DFT results

Sr2BiSbO6 (R-3), at 8 GPa; r2SCAN meta-GGA; direction-averaged hole mass m_h (harmonic mean) 1.029 mₑ
Cr4Mg (I4/m); r2SCAN meta-GGA; incompressibility 187 GPa
rutile SnO2, (100)-plane biaxial strain: -1.5%; TASK; theoretical VBM–CBM gap 2.95 eV [expt.: unstrained SnO2 (P42/mnm): band gap 3.6 eV (bulk)]
Cr3Al4 (I4/mmm), (001)-plane biaxial strain: -0.8%; SCAN; DOS near E_F (about ±0.2 eV) 0.326 states/eV per atom; spin polarisation in the vicinity of the Fermi level -18.86 %; maximum spin magnetic moment on a single atom 2.259 μB; E(ε) − E(0) 1.173 meV per atom; average in-plane stress (tensile positive) -2.194 GPa
SrCu6As2 (P4/mmm); r2SCAN meta-GGA; lattice parameter a 4.117 Å; unit-cell parameter c 8.520 Å; density 7.115 g/cm³; average distance from each atom to its closest neighbor 2.530 Å
1T-HfS2 (P-3m1), [0001] axis strained by +2%, remaining dimensions unchanged; HSE06+D3; theoretical E_g^dir 2.868 eV; direction-averaged hole mass m_h (harmonic mean) 0.365 mₑ; E(ε) − E(0) 0.331 meV per atom; uniaxial stress (+ tensile, − compressive) 0.401 GPa
CoPd2 (Immm), (001)-plane biaxial strain: +1.5%; DFT (PBEsol); element-resolved orbital moment for the most magnetic element 0.104 μB; E(ε) − E(0) 6.075 meV per atom; average in-plane stress (tensile positive) 4.812 GPa
Sn4AlC2Se (P-6m2); r2SCAN meta-GGA; cell volume per atom 18.7 Å³ per atom